We ran r2SCAN + Landauer transport on the Σ11 (332)[1-10] symmetric tilt grain boundary in bcc Mo (remark: this method missed its lab check; may not be converged) and found that its area-specific resistance is 0.916 fΩ m², its ⟨R⟩, average electron reflection probability is 52.4 % and its Landauer conductance per unit area is 0.5724 ×10¹⁵ S/m².
We ran r2SCAN meta-GGA on the coincidence interface of C54 TiSi2(001) with Ti-terminated TiN(111) (TiN strained -3.1% and -3.6% to fit a 7:19 ratio of surface cells at 4.2° rotation, in the setting with a shortest and c longest) (remark: not checked against measurements; an idealized interface; the partner is strained, as a thick film wouldn't be; the interface was relaxed in a higher electronic state) and found that its work of separation for cleavage within the TiSi2, with its interfacial layer left attached is 2.94 J m⁻².